NaLiSe (sodium lithium selenide) (space group F$\bar{4}$3m) by PBE+D3 (remark: doubtful: it includes the strain energy of another functional's geometry) -> mixing enthalpy with respect to Fm$\bar{3}$m Li$_{2}$Se and Fm$\bar{3}$m Na$_{2}$Se 68.14 meV atom⁻¹
Na3Li5Se4 (space group P-43m) by r2SCAN+D3(BJ) (remark: doubtful: the cell and its end members may not have kept one structure) -> mixing enthalpy with respect to Fm$\bar{3}$m Li$_{2}$Se and Fm$\bar{3}$m Na$_{2}$Se 55.01 meV atom⁻¹
ordered Na$_{1.75}$Li$_{0.25}$Se (space group P$\bar{4}$3m) by PBE+D3 (remark: doubtful: it includes the strain energy of another functional's geometry) -> mixing enthalpy with respect to Fm$\bar{3}$m Li$_{2}$Se and Fm$\bar{3}$m Na$_{2}$Se 21.84 meV atom⁻¹